a single Co adatom on one layer of pseudomorphic Cu on Pt(111) / r2SCAN+rVV10 (remark: the added element's arrangement is assumed) / minimum adatom–Cu distance at the TS of the lowest-barrier hop: 2.31 Å / elevation above the unadsorbed surface's outermost atom at the activated state of the easiest hop: 1.61 Å / q_Bader at the saddle point of the easiest hop: 0.15 e / unsigned Hirshfeld spin moment of the adatom in the transition state for the easiest hop: 2.16 Bohr magnetons
one Cu adatom on surface-alloyed Al(111) (top-layer atomic ratio Cu:Al = 1:3) / r2SCAN+rVV10 (remark: the adatom is partly embedded, or the surface buckles under it; the added element's arrangement is assumed) / nearest-neighbour distance to Cu at the preferred adsorption site: 2.32 Å / adsorption height at the most stable site, measured from the clean surface's topmost atom: 0.70 Å / size of the adatom's Hirshfeld spin moment at its lowest-energy binding site: 0.00 Bohr magnetons
W monomer on Cu(111) with a quarter of the first-layer atoms replaced by Mg / r2SCAN+rVV10 (remark: functionals disagree on its spin; the added element's arrangement is assumed) / nearest-neighbour distance to Cu at the preferred adsorption site: 2.50 Å / adsorption height at the most stable site, measured from the clean surface's topmost atom: 1.29 Å / atoms-in-molecules (AIM) charge at the lowest-energy site: -0.34 e / size of the adatom's Hirshfeld spin moment at its lowest-energy binding site: 3.38 Bohr magnetons